According to DFT (r2SCAN), a neutral gallium vacancy defect (site 3 of 3) in MgLa₂Au₃Ga₄ in P-4m2, no. 115 (periodic cell with 30 atoms) has a mean radial displacement of the defect's first coordination shell (positive outward) of -0.158 Å and a largest displacement of a host atom of 0.499 Å.
At the DFT (PBEsol) level, ruthenium replacing cadmium in chalcopyrite CdSnAs₂ (1-in-8 replacement) (remark: doubtful) shows a total magnetization of the cell of 0.123 Bohr magnetons and a largest atomic spin magnetic moment of 0.041 Bohr magnetons.
According to TASK, Na substituting for V in LuVO4 in C2/c (1 in 4) has a total magnetization of the cell of 4 Bohr magnetons and a largest atomic spin magnetic moment of 0.716 Bohr magnetons.
According to MACE-MPA-0 (machine-learned potential), chromium replacing tungsten in TaWMoP₃ in R3, no. 146 (1-in-4 replacement) has an energy of substitution of 0.04 eV.